Calculated properties

reaction Al(EtCp)I* → AlI* + (EtCp)* on Al-terminated NiAl(100) by r2SCAN+rVV10//rev-vdW-DF2 (remark: the same calculation in rev-vdW-DF2 missed its lab check; an adsorbate's ring lies on the surface, and has nearly left its metal; the barrier may be far too high, as the path may not begin at the reactant's lowest pose) => Ea from the adsorbed reactant 0.52 eV
the reaction MoHCp2Cl* → MoCp2Cl* + H* on Mo(110) by rev-vdW-DF2 (remark: this method missed its lab check; an adsorbate's ring lies on the surface, and has nearly left its metal) => Ea from the adsorbed reactant 0.22 eV